Calculated properties

[HISS] O-vacancy center near the dielectric/semiconductor interface of HfO₂/SiO₂/s-Si₀.₇₅Ge₀.₂₅(001) (strained to Si), 2.8 Å into amorphous SiO₂ from interface 1, the upper Si₀.₇₅Ge₀.₂₅(001) face against SiO₂, site bonded to 2 Si (remark: one site in one model; shallow levels aren't counted): stable charge across the gap of Si0.75Ge0.25 = 0.00 e
[TASK] a regular Si-Si bond near the interface of SiO2 on Si0.75Ge0.25(001) strained to Si, 1.5 Å into the Si0.75Ge0.25 from interface 1, at a site bonded to 1 O + 3 Si (remark: one site in one model; shallow levels aren't counted): stable charge across the gap of Si0.75Ge0.25 = 0.00 e
[r2SCAN meta-GGA] Al on Si's site near the interface of pseudomorphic Si0.75Ge0.25 on Si(001), 2.0 Å deep on the Si side of interface 1, 4 Si bonds at the site (remark: one site in one model; shallow levels aren't counted): stable charge across the gap of Si0.75Ge0.25 = -1 e